Formula  Case  Functional  Remark  Result
oxygen interstitial (O_i) in amorphous In-Zn oxide with In:Zn = 2:1  site that forms a peroxide in charge state 0, with O–In bond lengths of 2.20 and 2.26 Å for one O and 2.18, 2.26 and 2.31 Å for the other  r²SCAN  a learned potential made the glass; not checked against measurements, and a related check on crystals missed; the RPA puts such levels lower in energy; one site in one model  transition level below conduction band (0/-2) 0.29 eV
(0001) surface of β-Si3N4 with NH2 and NH coverages of 6.0 and 6.0 nm⁻²  Cl atom (in ClH7HfN3Si; bonded to Si; accepting an H bond from N) of the adsorbed product of the step Hf-N-H* + SiH2Cl2 → Hf-N-SiH2Cl* + HCl (earlier: HfCl4 binds at N-H and loses Cl as HCl, then NH3 replaces the grafted group's Cl with NH2, releasing HCl (three times)), coverage = 0.67/nm2  HSE06 ΔSCF on r2SCAN+rVV10 geometries  not checked against measurements; the product may have lower forms  core-level Cl 2p3/2 binding-energy shift (relative to Cl bonded to Si in gaseous SiH2Cl2) -5.52 eV